Computed values

At the PET-OMat-S (machine-learned potential) level, Pt<sub>3</sub>Sc<sub>2</sub>Ca (P4/mmm) shows a formation energy per atom of -1.13 eV atom⁻¹.
According to BLYP, InLaSeTe (R3m) (remark: without LO-TO splitting) has an ω<sub>max</sub>(Γ) of 136 1/cm.
According to DFT (PBEsol), HgAgKS<sub>2</sub> (C2/m) (under biaxial strain of +1.5% in the (010) plane) has an electron effective mass of 0.16 m_0.
According to HSE06 hybrid DFT, MgRb<sub>2</sub>H<sub>4</sub> (I4/mmm) (cell parameters taken from Cs<sub>2</sub>MgH<sub>4</sub>) has a calculated E<sub>g</sub> (direct) of 4.314 eV, a G<sub>H</sub> of 8.49 GPa, a Young's modulus (Voigt–Reuss–Hill average) of 17.29 GPa, an elastic tensor component C<sub>11</sub> of 29.08 GPa, an elastic tensor component C<sub>12</sub> of 5.64 GPa and an elastic tensor component C<sub>13</sub> of 2.24 GPa.
According to HSE06 hybrid DFT, SiGe (P6<sub>3</sub>mc) has an atomic volume of 21.3 Å³/atom.
At the r2SCAN meta-GGA level, Zr<sub>2</sub>C (P-3m1) shows a near-Fermi-level density of states (DOS, window half-width ≈ 0.2 eV) of 0.608 states/eV per atom, an avg. Fermi velocity v<sub>F</sub> of 3.266 10⁵ m/s, a G<sub>H</sub> of 53.62 GPa, a Young's modulus (Voigt–Reuss–Hill average) of 140.7 GPa, an elastic tensor component C<sub>11</sub> of 302.2 GPa and an elastic tensor component C<sub>12</sub> of 62.04 GPa.
According to PET-OMat-S (machine-learned potential), Ni<sub>2</sub>Co<sub>3</sub>V (C2/m) has an atomic volume of 11.0 Å³/atom.
According to HSE06 hybrid DFT, Rb<sub>2</sub>SiH<sub>6</sub> (Fm-3m) has an electron effective mass of 0.44 m_0.
At the DFT-LDA level, rutile VO<sub>2</sub> ([001]–[100] shear strain: +3%) shows a near-Fermi-level density of states (DOS, window half-width ≈ 0.2 eV) of 0.535 states/eV per atom, a spin polarization near the Fermi level of 83.62 % and a max. atomic spin moment m<sub>s</sub> of 1.117 Bohr magnetons.
According to PET-OMat-S (machine-learned potential), Al<sub>5</sub>NiMoTi (P2) (remark: without LO-TO splitting) has an ω<sub>max</sub>(Γ) of 394 1/cm.
At the DFT-LDA level, SnVO<sub>2</sub> (R-3m) shows a magnetic moment of 0.46 Bohr magnetons per atom.
At the PET-OMat-S (machine-learned potential) level, TaRuPb<sub>2</sub>O<sub>6</sub> (P4/mmm) (under biaxial strain of -2% in the (110) plane) shows an E(ε) − E(0) of 9.060 meV/atom and a ⟨σ<sub>∥</sub>⟩ (tension positive) of -5.617 GPa.